Calculations on the initial uptake of tetrakis(ethylmethylamido)hafnium with no inhibitor on wurtzite CoO(0001) with 5.7 bridging OH per nm² (a model of cobalt's native oxide) versus amorphous SiO2 with 4.1 OH per nm² (precursor pressure of 10 Pa) with transition-state theory on rev-vdW-DF2//r2SCAN+rVV10 (no better than guessing on published processes) (remark: this method missed its lab check on sticking probabilities; first steps on ideal surfaces, not a film's selectivity; one patch of a glass that a learned potential made; the slab has a lower form; this approach missed its lab check on selectivity; this method nearly closes the oxide's gap; uptake on SiO2 may be too high) yield a log10 of the uptake rate on oxidised Co over that on SiO2 (150 °C) of 0.0, a log10 of the uptake rate on oxidised Co over that on SiO2 (250 °C) of 0.0 and a log10 of the uptake rate on oxidised Co over that on SiO2 (350 °C) of 0.0.